Task: estimate the HSE06 with spin-orbit coupling where it matters, over all directions result for the mercury tin selenide Hg2SnSe4 (space group #82).
Answer: mean electron mass 0.11 electron masses